Computed values

With r2SCAN+rVV10, we obtain for the TiNbSe4 bilayer a normal stiffness of 68.3 GPa/nm, a shear stiffness of 23.7 GPa/nm and a gap between the layers' outermost nuclei of 3.004 Å. With dielectric-dependent PBE0, we obtain for a-Ge0.9Zn0.1O1.9 on a gallium nitride substrate (remark: a learned potential made the glass) a calculated insulator gap of 6.160 eV. With r2SCAN+rVV10 with HSE06 band edges, we obtain for proustite silver thioarsenite (11-20) deposited on cubic lead sulfide (100) a valence offset (film less substrate) of -0.45 eV. With r2SCAN+rVV10 with HSE06 band edges, we obtain for monoclinic HZO (10-2) [ferroelectric hafnia (210)] deposited on monoclinic ScAl3N4 (010) [wurtzite (11-20)] a valence offset (film less substrate) of -1.42 eV and a conduction offset (film less substrate) of -0.74 eV.